DFT results

Ag2HgSnSe2S2 (Fmm2), electrons / r2SCAN with spin–orbit coupling (remark: The undoped crystal's own electrons and holes change the coefficient by 10 μV/K or more up to 10¹⁸ per cm³ at 300 K, up to 10¹⁹ at 600 K and up to 10¹⁹ at 900 K, and the second set's often at heavier doping and lower temperature too. Those values hang on the gap, and on giving electrons and holes the same relaxation time. r2SCAN usually makes a gap too narrow. HSE06 gives these bands a gap of 0.59 eV) / Seebeck coefficient at 300 K (doping 1e+18 per cm³) -101 μV/K / Seebeck coefficient at 300 K (doping 1e+19 per cm³) -53 μV/K
orthorhombic scandium orthoniobate (ScNbO4) (#30), electrons as charge carriers / r2SCAN with spin–orbit coupling / Seebeck coefficient at 300 K (doping 1e+18 per cm³) -686 μV/K / Seebeck coefficient at 300 K (doping 1e+19 per cm³) -489 μV/K / Seebeck coefficient at 300 K (doping 1e+20 per cm³) -296 μV/K / Seebeck coefficient at 300 K (doping 1e+21 per cm³) -135 μV/K
monoclinic SrTi(PO4)2 (#15), hole-type charge carriers / HSE06 with spin–orbit coupling / Seebeck coefficient at 300 K (doping 1e+18 per cm³) 751 μV/K / Seebeck coefficient at 300 K (doping 1e+19 per cm³) 553 μV/K / Seebeck coefficient at 300 K (doping 1e+20 per cm³) 356 μV/K / Seebeck coefficient at 300 K (doping 1e+21 per cm³) 167 μV/K
monoclinic BaAs2P (#12), hole-type charge carriers / r2SCAN with spin–orbit coupling (remark: The undoped crystal's own electrons and holes change the coefficient by 10 μV/K or more up to 10¹⁸ per cm³ at 600 K and up to 10¹⁹ at 900 K, and the second set's often at heavier doping and lower temperature too. Those values, of which some even have their sign reversed, hang on the gap, and on giving electrons and holes the same relaxation time. r2SCAN usually makes a gap too narrow. HSE06 gives these bands a gap of 0.91 eV) / Seebeck coefficient at 300 K (doping 1e+18 per cm³) 487 μV/K / Seebeck coefficient at 300 K (doping 1e+19 per cm³) 290 μV/K / Seebeck coefficient at 300 K (doping 1e+20 per cm³) 111 μV/K / Seebeck coefficient at 300 K (doping 1e+21 per cm³) 52 μV/K